Calculated properties

| compound | symmetry | case | functional | remark | result |
|---|---|---|---|---|---|
| alpha-phase Al2O3 with a clean exposed (0001) plane | - | ordered monolayer of the thiol C10H5F17S (R-SH → RS* + H*, R = 1H,1H,2H,2H-perfluorodecyl, H* on a surface anion) | rev-vdW-DF2 | not checked against measurements; a small difference, which magnifies errors | reaction energy per added molecule (on going from 2.56 to 3.41 per nm², negative if favourable) -1.5 eV |
| β-Si3N4 | P63/m | interstitial O next to interstitial O, charge 0, C1 symmetry, local vibrational mode: the 2nd highest of 2 found about its light atoms, in a phonon gap | HSE06 at r2SCAN's lattice | its lab check passed, but had no case like this; further local modes may be missing; may lie within the host's longitudinal optical band | harmonic wavenumber 770 cm-1 |
| *SiF3N(CH3)2 → *N(CH3)2 + *SiF3 on the Si-terminated (111) facet of C54-TiSi2 | - | - | harmonic transition-state theory on RPBE//rev-vdW-DF2 | the barrier may be too low, as DFT didn't follow the whole path; DFT didn't follow the whole path | log10 of the backward rate constant in s⁻¹ (300 °C, per site at unit coverages) 4.7; log10 of the reaction probability per collision from the gas (300 °C) -15.6 |
| zinc oxide | - | complex of Zn-site Na and H in an interstitial position, energetically preferred configuration in each charge state | r2SCAN | not checked against measurements | relaxation volume (charge 0) 9.0 Å³; slope of the formation energy with tensile biaxial strain in the (001) plane (charge 0) -85 meV/%; slope of the formation energy with tensile strain under uniaxial stress along [100] (charge 0, minimum over orientations) -28 meV/%; slope of the formation energy with tensile strain under uniaxial stress along [100] (charge 0, maximum over orientations) -20 meV/% |
| Ru2Al3 | I4/mmm | randomly placed Al atoms on Ru sites, 12.0 per 100 lattice sites, or 30% of the Ru sites | PBEsol | - | density of states at the Fermi level 0.25 states/(eV atom) |
| vapor-phase conversion of MoOCl3 and CH3 into MoOCl2 and CH3Cl by an abstraction mechanism | - | - | transition-state theory with Eckart tunneling on PW6B95-D3(BJ)//ωB97X-D3(BJ) | not checked against measurements | log10 of the rate constant in cm³ molecule⁻¹ s⁻¹ (100 °C, high-pressure limit) -15.7; log10 of the rate constant in cm³ molecule⁻¹ s⁻¹ (200 °C, high-pressure limit) -15.1; log10 of the rate constant in cm³ molecule⁻¹ s⁻¹ (300 °C, high-pressure limit) -14.8; log10 of the rate constant in cm³ molecule⁻¹ s⁻¹ (400 °C, high-pressure limit) -14.5 |
| SiO2 in a low-density amorphous state | - | one CH4 molecule, most stable site in a single supercell, center 3.5 Å from the nearest unperturbed host atom, shortest guest–host distance d(H–O) = 2.76 Å | rev-vdW-DF2 on r2SCAN+rVV10 geometries | not checked against measurements; the glass is a bond-switching model | solution energy (from the free gas, negative if bound) -0.29 eV |
| amorphous In-Zn oxide (In:Zn = 1:2) | - | O atom (bonded to 2 In and 2 Zn; to 3 In and 2 Zn without the defect; 3.39 Å from the defect) at an O vacancy holding two H (charge 0; as two H on metals; the missing O was bonded to 4 In; nearest metals In at 2.3 Å, In at 2.6 Å, In at 2.6 Å, In at 2.8 Å and Zn at 3.0 Å) | r2SCAN | not checked against measurements; a learned potential made the glass; with the core hole its sign may differ | initial-state O 1s binding-energy shift (relative to its element's mean in the defect-free film) -0.07 eV; initial-state O 1s binding-energy shift (relative to the same atom without the defect) -0.33 eV |